DFT results

Calculations on AlGaAg$_2$Se$_4$ [I$\bar{4}$] with an optimally tuned hybrid (PBE-based) yield a tuned amount of Fock exchange in the short range of 33.6 % and a position variance ⟨r²⟩ − ⟨r⟩² of the tuning Wannier function of 2.43 Å².

With an optimally tuned hybrid (PBE-based), we obtain for AlGaSb$_2$ [P$\bar{4}$m2] a tuned amount of Fock exchange in the short range of 27.2 % and a position variance ⟨r²⟩ − ⟨r⟩² of the tuning Wannier function of 3.92 Å².

Calculations on RbNa2P [Pmmn] with an optimally tuned hybrid (PBE-based) yield a tuned amount of Fock exchange in the short range of 29.2 % and a position variance ⟨r²⟩ − ⟨r⟩² of the tuning Wannier function of 3.63 Å².

With an optimally tuned hybrid (PBE-based), we obtain for chalcopyrite CuGaTe2 [I-42d] a tuned amount of Fock exchange in the short range of 27.6 % and a position variance ⟨r²⟩ − ⟨r⟩² of the tuning Wannier function of 7.41 Å².

With an optimally tuned hybrid (PBE-based), we obtain for InCdAgS$_3$ [C222$_1$] a tuned amount of Fock exchange in the short range of 27.3 % and a position variance ⟨r²⟩ − ⟨r⟩² of the tuning Wannier function of 2.14 Å².

Calculations on Mg3MoO6 [R3] with an optimally tuned hybrid (PBE-based) yield a tuned amount of Fock exchange in the short range of 26.3 % and a position variance ⟨r²⟩ − ⟨r⟩² of the tuning Wannier function of 1.03 Å².

With an optimally tuned hybrid (PBE-based), we obtain for LiBiO3 [Pccn] a tuned amount of Fock exchange in the short range of 19.1 % and a position variance ⟨r²⟩ − ⟨r⟩² of the tuning Wannier function of 0.90 Å².

With an optimally tuned hybrid (PBE-based), we obtain for La2MgSnO6 [P21/c] a tuned amount of Fock exchange in the short range of 24.7 % and a position variance ⟨r²⟩ − ⟨r⟩² of the tuning Wannier function of 1.35 Å².

With an optimally tuned hybrid (PBE-based), we obtain for BiKO$_2$ [C2/c] a tuned amount of Fock exchange in the short range of 21.2 % and a position variance ⟨r²⟩ − ⟨r⟩² of the tuning Wannier function of 1.17 Å².

Calculations on In$_2$TeS$_2$ [I4$_1$md] with an optimally tuned hybrid (PBE-based) yield a tuned amount of Fock exchange in the short range of 35.0 % and a position variance ⟨r²⟩ − ⟨r⟩² of the tuning Wannier function of 3.01 Å².

With an optimally tuned hybrid (PBE-based), we obtain for chalcopyrite SnBeAs$_2$ a tuned amount of Fock exchange in the short range of 24.1 % and a position variance ⟨r²⟩ − ⟨r⟩² of the tuning Wannier function of 6.74 Å².

Calculations on SrAl2O4 [P21/c] with an optimally tuned hybrid (PBE-based) yield a tuned amount of Fock exchange in the short range of 34.8 % and a position variance ⟨r²⟩ − ⟨r⟩² of the tuning Wannier function of 0.94 Å².

With an optimally tuned hybrid (PBE-based), we obtain for Sn$_3$BaO$_4$ [P$\bar{6}$2c] a tuned amount of Fock exchange in the short range of 37.2 % and a position variance ⟨r²⟩ − ⟨r⟩² of the tuning Wannier function of 2.27 Å².

Calculations on Al$_2$Ag$_2$TeS$_3$ [C2] with an optimally tuned hybrid (PBE-based) yield a tuned amount of Fock exchange in the short range of 35.1 % and a position variance ⟨r²⟩ − ⟨r⟩² of the tuning Wannier function of 3.00 Å².

Calculations on Ag2Nb4O11 [Cc] with an optimally tuned hybrid (PBE-based) yield a tuned amount of Fock exchange in the short range of 45.7 % and a position variance ⟨r²⟩ − ⟨r⟩² of the tuning Wannier function of 0.70 Å².

Calculations on ZnMg$_2$SeS$_2$ [Cmc2$_1$] with an optimally tuned hybrid (PBE-based) yield a tuned amount of Fock exchange in the short range of 40.3 % and a position variance ⟨r²⟩ − ⟨r⟩² of the tuning Wannier function of 2.22 Å².